First-principles data

Within rev-vdW-DF2, a (110) thin film of YSi2 (approximately 8 Å thick) is found to have an electronic DOS in a window of about ±0.2 eV centered on the Fermi energy of 0.437 states/eV per atom.
the (110) cubic VMnCoSi surface in F-43m, no. 216 (film 7.9 angstroms in thickness) was studied in r²SCAN (remark: doubtful), where its electronic DOS in a window of about ±0.2 eV centered on the Fermi energy equals 0.669 states/eV per atom, its DOS spin polarization near EF equals -36.37 % and its maximum atom-resolved spin moment equals 2.370 Bohr magnetons.
Within r²SCAN+SOC, hexagonal ScPdP in P-62m, no. 189 is found to have an electronic DOS in a window of about ±0.2 eV centered on the Fermi energy of 0.146 states/eV per atom.
the (11-20) rhombohedral Co4Pd surface in R-3m, no. 166 (film 5.1 angstroms in thickness) was studied in HSE06 (remark: doubtful: the cells may be in different spin or electronic states, so their differences needn't come from the stated change), where its electronic DOS in a window of about ±0.2 eV centered on the Fermi energy equals 0.189 states/eV per atom, its DOS spin polarization near EF equals 27.90 % and its maximum atom-resolved spin moment equals 2.259 Bohr magnetons.
the (001) orthorhombic MoNi2 surface in Cmcm, no. 63 (film 10.4 angstroms in thickness) was studied in MS1, where its electronic DOS in a window of about ±0.2 eV centered on the Fermi energy equals 0.735 states/eV per atom.
the (100) orthorhombic Ba2In surface in Pnma, no. 62 (film 7.8 angstroms in thickness) was studied in vdW-DF-cx, where its electronic DOS in a window of about ±0.2 eV centered on the Fermi energy equals 1.314 states/eV per atom.
Within HISS, the (100) tetragonal Zr2AuGe2 surface in P4/mbm, no. 127 (film 13.6 angstroms in thickness) is found to have an electronic DOS in a window of about ±0.2 eV centered on the Fermi energy of 0.393 states/eV per atom.
Within r²SCAN, the (010) orthorhombic Au2Cu surface in Pnma, no. 62 (film 4.0 angstroms in thickness) (remark: doubtful) is found to have an electronic DOS in a window of about ±0.2 eV centered on the Fermi energy of 0.289 states/eV per atom.